{"formula": "PoBiBr", "sg": "P3m1", "case": "+1% uniaxial strain along [11-20]", "xc": "r²SCAN+rVV10", "onset of strong absorption (10 per μm) [eV]": 1.842, "reflectance at 589 nm [%]": 42.45, "refractive index at 589 nm": 4.577, "extinction coefficient at 589 nm": 0.843, "refractive index at 193 nm": 0.675, "extinction coefficient at 193 nm": 1.303}